Simulation summary

| Crystal | Symmetry | System | Functional | Remark | Result | lab value |
|---|---|---|---|---|---|---|
| Lu3Pt4 | R-3 | - | r2SCAN | - | magnetic moment 0.00 μB per atom | - |
| Cu3Sn | P63/mmc | - | r2SCAN | - | density 9.15 g/cm³; energy above competing phases 26 meV/atom; cohesive energy 3.71 eV/atom; states at Fermi level 0.24 per eV per atom | Cu3Sn (phase not stated): density 8.9 g/cm³ (298 K) |
| ZrNbBeB3 | P3m1 | - | r2SCAN | - | resistivity at 300 K of a square wire 8 nm wide in r2SCAN 42.3 μΩ cm | - |
| MnGeO4 | Cmmm | - | HSE06 | - | magnetic moment 0.00 μB per atom | - |
| Si8BC8P | P3m1 | - | r2SCAN+rVV10 | - | holes' distance to the next band at their edge 0.00 eV; holes' least distance to the next band, among the states near their edge 0.00 eV; distance from the holes' edge to the other spin's 0.00 eV | - |
| Cd3Sb2O8 | I41/a | - | r2SCAN | - | bulk modulus 149 GPa | - |
| Bi3TaO7 | C2221 | - | r2SCAN+rVV10 | - | magnetic moment 0.00 μB per atom | - |
| Ca2V2O7 | Ima2 | - | r2SCAN | - | electronic permittivity by r2SCAN 5.31 | - |
| NbV2 | Fd-3m | - | PBEsol | - | density 7.32 g/cm³; energy above competing phases 13 meV/atom; states at Fermi level 1.84 per eV per atom | - |
| Nb2Ru6B | Fm-3m | - | r2SCAN | - | formation energy -0.32 eV per atom | - |
| SrCu9Au4 | I4/mcm | - | r2SCAN | - | density 10.92 g/cm³; energy above competing phases 93 meV/atom; cohesive energy 3.71 eV/atom; states at Fermi level 0.31 per eV per atom | - |
| SiO2 | Cc | (201) slab | r2SCAN | may be polar | surface energy 1.81 J/m² | SiO2 (amorphous): mean surface energy 0.259 J/m² (296 K, surface enthalpy, dried precipitated silica gel, heat of solution calorimetry) |